Computed values

Au2 Ni3 Sn2 in C2/m, monoclinic, +0.75% uniaxial strain along [001] | PET-OMat-S (machine-learned potential) | V/N: 17.4 Å3/atom
Pb1 Se2 Zn1 in R3m, rhombohedral, at 3 GPa | PET-MAD-S 1.6 (machine-learned potential) | V/N: 27.8 Å3/atom
ordered Sn0.25Si0.25Ge0.5 in P3m1, trigonal, P3m1 order with 25% unlike pairs | GFN1-xTB (tight binding) | V/N: 25.7 Å3/atom
GeSi7 in P-43m | GFN1-xTB (tight binding) | V/N: 22.3 Å3/atom